DFT results

Within DFT (r2SCAN), GaAs (F-43m) at a substitutional Tl doping level of 6.9×10²⁰ cm⁻³ (Ga-site dopant fraction x = 3.12%) (neutral dopants arranged periodically, fixed undoped r2SCAN cell, without spin-orbit interaction) (remark: not checked against measurements) is found to have an energy shift of the top of the valence band on doping, with the cores of the host atoms lined up of 0.032 eV, a Bloch spectral weight of the VB edge of 98 %, a Tl character at the top of the valence band of 1.6 %, a CBM shift upon doping, with host-core alignment of -0.008 eV, a band-unfolding weight of the CBM state of 100 % and a Tl character of the CBM of 1.8 %. GaAs (F-43m) with a substitutional hafnium concentration of 1.4×10²¹ cm⁻³ (6.25% of the gallium sublattice) (neutral dopants arranged periodically, fixed undoped r2SCAN cell, without spin-orbit interaction) was studied in LAK on r2SCAN geometries (remark: not checked against measurements), where its energy shift of the top of the valence band on doping, with the cores of the host atoms lined up equals -0.209 eV, its Bloch spectral weight of the VB edge equals 90 %, its Hf character at the top of the valence band equals 5.5 %, its exchange splitting of the valence band maximum (minority minus majority spin) equals 0.015 eV, its CBM shift upon doping, with host-core alignment equals 0.109 eV and its band-unfolding weight of the CBM state equals 89 %. AlAs (F-43m) with a substitutional oxygen concentration of 1.4×10²¹ cm⁻³ (6.25% of the arsenic sublattice) (without spin-orbit coupling, r2SCAN cell size and shape kept as before doping, periodically spaced neutral dopants, local point group 3m) was studied in LAK on r2SCAN geometries (remark: not checked against measurements), where its energy shift of the top of the valence band on doping, with the cores of the host atoms lined up equals -0.048 eV, its Bloch spectral weight of the VB edge equals 79 %, its O character at the top of the valence band equals 1.1 %, its exchange splitting of the valence band maximum (minority minus majority spin) equals 0.025 eV, its CBM shift upon doping, with host-core alignment equals 0.098 eV and its band-unfolding weight of the CBM state equals 81 %. Within HSE06 on r2SCAN geometries, InAlP2:O (space group P-4m2) with O substituting 6.25% of P, [O_P] = 1.4×10²¹ cm⁻³ (neutral dopants arranged periodically in an ordered alloy, fixed undoped r2SCAN cell, without spin-orbit interaction) (remark: not checked against measurements) is found to have an energy shift of the top of the valence band on doping, with the cores of the host atoms lined up of -0.110 eV, a Bloch spectral weight of the VB edge of 80 %, an O character at the top of the valence band of 1.2 %, an exchange splitting of the valence band maximum (minority minus majority spin) of 0.024 eV, a CBM shift upon doping, with host-core alignment of 0.139 eV and a band-unfolding weight of the CBM state of 75 %. tin-doped c-BN (F-43m) (Sn on 1.56% of B sites, 1.3×10²¹ Sn atoms per cm³) (neutral dopants arranged periodically, fixed undoped r2SCAN cell, without spin-orbit interaction) was studied in LAK on r2SCAN geometries (remark: not checked against measurements), where its energy shift of the top of the valence band on doping, with the cores of the host atoms lined up equals -0.012 eV, its Bloch spectral weight of the VB edge equals 96 %, its Sn character at the top of the valence band equals 1.2 %, its CBM shift upon doping, with host-core alignment equals -0.134 eV, its band-unfolding weight of the CBM state equals 97 % and its Sn character of the CBM equals 8.1 %. Within TASK on r2SCAN+rVV10 geometries, 2H-WSe2 (P63/mmc) doped on the Se site to S/(S + Se) = 6.25% (2.0×10²¹ cm⁻³) (bulk layered material, ordered neutral dopants, lattice constants fixed at pristine r2SCAN+rVV10 values, SOC neglected) (remark: not checked against measurements) is found to have an energy shift of the top of the valence band on doping, with the cores of the host atoms lined up of 0.016 eV, a Bloch spectral weight of the VB edge of 100 % and a S character at the top of the valence band of 2.4 %. Within LAK on r2SCAN geometries, SiGe (F-43m) with a substitutional sulfur concentration of 1.5×10²¹ cm⁻³ (6.25% of the germanium sublattice) (neutral dopants arranged periodically in an ordered alloy, fixed undoped r2SCAN cell, without spin-orbit interaction) (remark: not checked against measurements; its carriers are neither clearly free nor bound) is found to have an energy shift of the top of the valence band on doping, with the cores of the host atoms lined up of -0.193 eV, a Bloch spectral weight of the VB edge of 92 % and a S character at the top of the valence band of 2.6 %. Al-site-doped AlN (P63mc, [Y]/([Y]+[Al]) = 2.78%, N_Y = 1.3×10²¹ cm⁻³) (neutral dopants arranged periodically, fixed undoped r2SCAN cell, without spin-orbit interaction) was studied in LAK on r2SCAN geometries (remark: not checked against measurements), where its energy shift of the top of the valence band on doping, with the cores of the host atoms lined up equals -0.041 eV, its Bloch spectral weight of the VB edge equals 93 %, its Y character at the top of the valence band equals 3.4 %, its CBM shift upon doping, with host-core alignment equals -0.046 eV, its band-unfolding weight of the CBM state equals 96 % and its Y character of the CBM equals 3.2 %. Within HSE06 on r2SCAN geometries, carbon-doped GaAlAs2 (P-4m2) containing 6.8×10²⁰ cm⁻³ of substitutional C_As (3.12% of that sublattice) (neutral dopants arranged periodically in an ordered alloy, fixed undoped r2SCAN cell, without spin-orbit interaction) (remark: not checked against measurements) is found to have an energy shift of the top of the valence band on doping, with the cores of the host atoms lined up of 0.072 eV, a Bloch spectral weight of the VB edge of 98 %, a C character at the top of the valence band of 1.7 %, a CBM shift upon doping, with host-core alignment of 0.015 eV, a band-unfolding weight of the CBM state of 98 % and a C character of the CBM of 1.1 %. Within DFT (r2SCAN), Si3Ge (P-4m2) with Zn on 6.25% of the Ge sites (7.5×10²⁰ cm⁻³) (ordered alloy, periodic array of neutral dopants, at the undoped r2SCAN lattice, no spin-orbit coupling) (remark: not checked against measurements) is found to have an energy shift of the top of the valence band on doping, with the cores of the host atoms lined up of 0.253 eV, a Bloch spectral weight of the VB edge of 85 %, a Zn character at the top of the valence band of 6.8 %, a CBM shift upon doping, with host-core alignment of 0.102 eV, a band-unfolding weight of the CBM state of 96 % and a Zn character of the CBM of 1.7 %. Within LAK on r2SCAN+rVV10 geometries, 2H-MoTe2 (P63/mmc) with a substitutional O_Te density of 5.4×10²⁰ cm⁻³ (2.08% of the Te sublattice) (bulk layered material, ordered neutral dopants, lattice constants fixed at pristine r2SCAN+rVV10 values, SOC neglected) (remark: not checked against measurements) is found to have an energy shift of the top of the valence band on doping, with the cores of the host atoms lined up of 0.065 eV, a Bloch spectral weight of the VB edge of 91 %, an O character at the top of the valence band of 1.8 %, a CBM shift upon doping, with host-core alignment of 0.039 eV, a band-unfolding weight of the CBM state of 92 % and an O character of the CBM of 0.3 %. InSb (F-43m) at a substitutional Sn doping level of 4.5×10²⁰ cm⁻³ (In-site dopant fraction x = 3.12%) (without spin-orbit coupling, r2SCAN+rVV10 cell size and shape kept as before doping, periodically spaced neutral dopants) was studied in HSE06 on r2SCAN geometries (remark: not checked against measurements), where its energy shift of the top of the valence band on doping, with the cores of the host atoms lined up equals -0.037 eV, its Bloch spectral weight of the VB edge equals 100 %, its Sn character at the top of the valence band equals 0.5 %, its CBM shift upon doping, with host-core alignment equals -0.121 eV, its band-unfolding weight of the CBM state equals 93 % and its Sn character of the CBM equals 3.5 %.